Computed values

Task: estimate the HSE06 ΔSCF on r²SCAN+rVV10 geometries result for a C atom (in C4H11HfO3; bonded to 3 H and C; one of 2 alike) of the adsorbed product of the step O-Hf(OEt)3* + H2O → O-Hf(OH)(OEt)2* + EtOH (earlier: Hf(OEt)4 monomer binds at O-H and loses OEt as EtOH) on (101) face of alpha-cristobalite SiO$_2$ carrying 4.9 hydroxyls per square nanometre as single silanols (adsorbed at a surface density of 0.61 × 10¹⁴ per cm²) (remark: not checked against measurements; the product may have lower forms).
Answer: core-level C 1s binding-energy shift (relative to C bonded to 3 H and C in gaseous Hf(OEt)4) -0.11 eV